Within r2SCAN ΔSCF on r2SCAN+rVV10 geometries, a C atom (in C8H24N4O3Ta; bonded to 3 H and N; one of 7 alike) of the adsorbed product of the step O-Ta(NMe2)4* + O3 → O-Ta(NMe2)3(NMeCH2-OOOH)* (earlier: Ta(NMe2)5 binds at O-H and loses NMe2 as HNMe2) on silanol-terminated SiO₂ (α-cristobalite, (101) face) with 4.9 single ≡Si–OH sites per nm² (θ = 0.61 nm⁻²) (remark: not checked against measurements; the product may have lower forms) is found to have a core-level C 1s binding-energy shift (relative to C bonded to 3 H and N in gaseous Ta(NMe2)5) of 0.38 eV, an initial-state part of the C 1s shift (relative to C bonded to 3 H and N in gaseous Ta(NMe2)5) of 0.91 eV and a final-state (screening) part of the C 1s shift (relative to C bonded to 3 H and N in gaseous Ta(NMe2)5) of -0.53 eV.